At the revPBE0 level, a neutral O vacancy (site 1 of 3) in Mg5ZnO6 (P-3m1) (48-atom cell) shows a calculated highest occupied to lowest unoccupied eigenvalue gap of 2.925 eV.

At the hybrid DFT (HSE06) level, Ga substituting for Ge (next to 1 Ge, 1 Si and 2 Sn) in Sn5Ge2Si9 (P1) (1 in 4) shows a calculated highest occupied to lowest unoccupied eigenvalue gap of 0.000 eV.

At the DSH level, Cl substituting for F (site 4 of 6) in BaBi2F12 (P-1) (1 in 24) shows a calculated highest occupied to lowest unoccupied eigenvalue gap of 5.790 eV.

According to DFT-LDA, WGa4 (Im-3m) has a calculated highest occupied to lowest unoccupied eigenvalue gap of 0.000 eV.